ordered Hf0.5Zr0.5GeO4 in C2, Al on the Ge site (Al(Ge)) (site 1 of 2), on 1 of 4 sublattice sites / PBEsol (remark: doubtful: it relaxed to a cell whose proportions differ from the given one's by over 8%) / ΔE_sub: -1.16 eV
ordered Sn0.25Si0.25Ge0.5 in R3m, Al on the Sn site (Al(Sn)), +3% biaxial strain in the (0001) plane (cubic {111}), 1 in 7 substituted / PBE (remark: doubtful) / ΔE_sub: 0.20 eV
Sc2S3 (scandium sulfide) in C2/m, Se on the S site (Se(S)) (site 1 of 2), on 1 of 18 sublattice sites / PET-OMat-S (machine-learned potential) / ΔE_sub: 0.41 eV
Mg6S5Se in P3m1, Sb substituting for Se, 1 in 4 / SevenNet-l3i5+D3(BJ) (machine-learned potential) / ΔE_sub: 2.70 eV